First-principles data

trigonal F$_6$LiRbSi (#149), neutral F vacancy (VF), 27-atom supercell by DFT-HSE06 → mean outward shift of the defect site's first shell of neighbours -0.022 Å, largest shift of a host atom 0.156 Å
orthorhombic Cd$_4$Se$_3$Te (#38), neutral Se vacancy (VSe) (site 2 of 2), 32-atom supercell by DFT-r2SCAN → mean outward shift of the defect site's first shell of neighbours -0.231 Å, largest shift of a host atom 0.883 Å
trigonal Mo$_3$S$_6$Se$_2$Sn (#156), neutral Se antisite on the Mo site (SeMo) (site 1 of 3), 36-atom supercell by r²SCAN+rVV10 → mean outward shift of the defect site's first shell of neighbours 0.147 Å, largest shift of a host atom 0.200 Å
orthorhombic Cd$_2$HgTe$_4$Zn (#25), neutral Zn vacancy (VZn), 32-atom supercell by DFT-r2SCAN → mean outward shift of the defect site's first shell of neighbours -0.112 Å, largest shift of a host atom 0.176 Å
CdZn4Te5 (I-4), neutral Te vacancy (next to 1 Cd and 3 Zn), 30-atom cell by DFT-r2SCAN → mean outward shift of the defect site's first shell of neighbours -0.127 Å, largest shift of a host atom 1.167 Å
monoclinic InN$_7$Sc$_4$Y$_2$ (#12), neutral Sc vacancy (VSc) (site 1 of 2), 42-atom supercell by DFT-r2SCAN → mean outward shift of the defect site's first shell of neighbours 0.172 Å, largest shift of a host atom 0.222 Å
Sr2ZnGa4Ge3 (P-4m2), neutral Ge-on-Ga antisite (site 1 of 3), 40-atom cell by DFT-r2SCAN → mean outward shift of the defect site's first shell of neighbours 0.030 Å, largest shift of a host atom 0.049 Å
triclinic Hf$_6$Ir$_5$Rh (#2), neutral Ir vacancy (VIr) (next to 8 Hf, 4 Ir and 2 Rh), 24-atom supercell by DFT-r2SCAN → mean outward shift of the defect site's first shell of neighbours -0.004 Å, largest shift of a host atom 0.142 Å
Pt5Se6Te4 (P-1), neutral Pt vacancy (next to 6 Te), 30-atom cell by r²SCAN+rVV10 → mean outward shift of the defect site's first shell of neighbours -0.014 Å, largest shift of a host atom 0.251 Å
cotunnite-type F$_2$Mn (#62), neutral F vacancy (VF) (3-fold site), 24-atom supercell by DFT-r2SCAN (remark: not the ground state) → mean outward shift of the defect site's first shell of neighbours -0.085 Å, largest shift of a host atom 0.201 Å
monoclinic HfN$_7$Zr$_6$ (#12), neutral N vacancy (VN) (site 3 of 4), 28-atom supercell by DFT-r2SCAN → mean outward shift of the defect site's first shell of neighbours 0.045 Å, largest shift of a host atom 0.058 Å
tetragonal IrLa$_2$Pt$_3$Si$_4$ (#115), neutral La antisite on the Pt site (LaPt) (4-fold site), 40-atom supercell by DFT-r2SCAN → mean outward shift of the defect site's first shell of neighbours 0.292 Å, largest shift of a host atom 0.293 Å